According to DFT-HSE06, carbon on the hafnium site near the interface of a-HfO₂ on a-InGaZn₄O₇ (1.2 Å into the amorphous HfO2 from interface 1, at a site bonded to 5 O) (remark: one site in one model; a metastable level; includes a wider rearrangement of the stack; this method missed its lab check; includes rebonding) has a vertical level above valence band of amorphous InGaZn4O7 (charge +1 to 0) of 3.28 eV, a relaxation energy after the vertical transition (charge +1 to 0) of 2.32 eV and a mass-weighted displacement ΔQ between the charge states (+1/0) of 22.0 amu^½ Å.
At the DFT-HSE06 level, nitrogen on the oxygen site near the interface of a-Al₂O₃ on a-InGaZn₄O₇ (0.3 Å into the amorphous Al2O3 from interface 1, at a site bonded to 1 Al + 1 Ga + 2 Zn) (remark: one site in one model; a metastable level; the glass itself may hold the carrier; includes a wider rearrangement of the stack; not converged with the cell's size; this method missed its lab check; includes rebonding) shows a vertical level above valence band of amorphous InGaZn4O7 (charge +3 to +2) of 2.61 eV, a relaxation energy after the vertical transition (charge +3 to +2) of 1.95 eV and a mass-weighted displacement ΔQ between the charge states (+3/+2) of 5.0 amu^½ Å.